Calculated properties

Th2TaNbN6 (P21/c) was studied in r²SCAN, where its electron effective mass m$_e$* along the b direction equals 0.22 m0, its electron effective mass in a direction tilted 3 degrees from the a axis equals 0.48 m0 and its effective electron mass at 3° to the ab-plane normal equals 0.71 m0. Within r²SCAN, Ba$_5$Si$_2$N$_6$ (C2/c) is found to have an electron effective mass along a direction 10° from [10−1] of 0.54 m0, an electron effective mass m$_e$* along the b direction of 0.65 m0 and an electron effective mass along a direction 7° from [101] of 0.70 m0. KBePO$_4$ (Pna2$_1$) was studied in r²SCAN, where its electron effective mass m$_e$* along the b direction equals 0.56 m0, its electron effective mass along a equals 0.56 m0 and its c-axis electron effective mass equals 0.57 m0. Cs$_3$PrAc$_2$O$_6$ (C2/m) was studied in r²SCAN, where its electron effective mass m$_e$* along the b direction equals 0.49 m0, its electron effective mass in a direction tilted 3 degrees from the a axis equals 0.50 m0 and its effective electron mass at 3° to the ab-plane normal equals 0.67 m0. LiMg3(PO4)(P2O7) (Pnma) was studied in r²SCAN, where its electron effective mass m$_e$* along the b direction equals 0.47 m0, its electron effective mass along a equals 0.51 m0 and its c-axis electron effective mass equals 0.53 m0. Within r2SCAN+U, Ca2FeNb2O8 (C2/c) is found to have an electron effective mass m$_e$* at 2° from c of 3.0 m0, an electron effective mass m* along a direction tilted 2° from the reciprocal axis a* of 11 m0 and an electron effective mass m$_e$* along the b direction of 12 m0. Within r2SCAN+rVV10, C6H11Cl13N2Zn6 (C2) is found to have an electron effective mass along a direction 2° from [101] of 0.89 m0 and an effective electron mass m*$_e$ (⊥ to that direction) of 0.60 m0. C$_{16}$H$_{20}$INO$_2$ (P-1) was studied in r2SCAN+rVV10, where its electron effective mass along a direction 13° from [101] equals 18 m0 and its electron effective mass along a direction 15° from [10−1] equals 25 m0. CaHgSiO$_4$·H$_2$O (Cc) was studied in r²SCAN, where its electron effective mass in a direction tilted 18 degrees from the a axis equals 0.73 m0, its electron effective mass m$_e$* along the b direction equals 0.79 m0 and its effective electron mass at 18° to the ab-plane normal equals 0.85 m0. Within r²SCAN, MgMnScS$_4$ (C2/c) is found to have an effective electron mass at 15° to the ab-plane normal of 0.54 m0, an electron effective mass m$_e$* along the b direction of 1.1 m0 and an electron effective mass in a direction tilted 15 degrees from the a axis of 1.2 m0. K$_2$TlCrCl$_6$ (P2$_1$/c) was studied in r2SCAN+U+rVV10, where its electron effective mass m$_e$* along the b direction equals 15 m0 and its electron effective mass m* along a direction tilted 4° from the reciprocal axis a* equals 41 m0. Within r2SCAN+rVV10, NbS$_2$I$_2$ (P-1) is found to have an electron effective mass along a direction 4° from [110] of 0.72 m0, an electron effective mass along a direction 3° from [1−10] of 1.1 m0 and an effective electron mass at 3° to the ab-plane normal of 11 m0. HfZr$_2$Se$_6$ (P-31m) was studied in r2SCAN+rVV10, where its electron effective mass in the ab plane equals 0.42 m0 and its c-axis electron effective mass equals 1.5 m0. ZnMoF$_5$ (P2$_1$/c) was studied in r2SCAN+U, where its effective electron mass at 6° to the ab-plane normal equals 0.70 m0 and its effective electron mass m*$_e$ (⊥ to that direction) equals 0.57 m0. SrVH2O (I4/mcm) was studied in r²SCAN, where its electron effective mass in the ab plane equals 1.9 m0 and its c-axis electron effective mass equals 2.4 m0. Within r2SCAN+rVV10, Ba$_3$Al$_2$Te$_6$ (C2/c) is found to have an electron effective mass along a direction 18° from [101] of 0.55 m0, an electron effective mass m$_e$* along the b direction of 0.82 m0 and an electron effective mass along a direction 18° from [10−1] of 2.2 m0.